DFT results

* MgZr3PdPt2In2 in Amm2: r²SCAN magnitude of the Pd quadrupole coupling constant 104 MHz, highest NQR transition frequency for Pd 31.1 MHz, Vzz(In) 6.79 ×10²¹ V/m², In-site field-gradient asymmetry parameter 0.60, magnitude of the In quadrupole coupling constant 127 MHz, highest NQR transition frequency for In 20.5 MHz
* Li2SrNiH8 in P-3m1: r²SCAN magnitude of the Sr quadrupole coupling constant 22.8 MHz, highest NQR transition frequency for Sr 3.80 MHz, Vzz(Ni) 0.53 ×10²¹ V/m², Ni-site field-gradient asymmetry parameter 0.00, magnitude of the Ni quadrupole coupling constant 2.06 MHz, highest NQR transition frequency for Ni 1.03 MHz
* LiCaBrCl2 in P2_1/m: r²SCAN+rVV10 magnitude of the Ca quadrupole coupling constant 0.158 MHz, highest NQR transition frequency for Ca 0.034 MHz, Vzz(Br) 3.72 ×10²¹ V/m², Br-site field-gradient asymmetry parameter 0.85, magnitude of the Br quadrupole coupling constant 27.7 MHz, highest NQR transition frequency for Br 15.4 MHz
* SrB2S4 in I4/m: r²SCAN magnitude of the B quadrupole coupling constant 0.022 MHz, highest NQR transition frequency for B 0.011 MHz, Vzz(S) -11.0 ×10²¹ V/m², S-site field-gradient asymmetry parameter 0.65, magnitude of the S quadrupole coupling constant 18.5 MHz, highest NQR transition frequency for S 9.90 MHz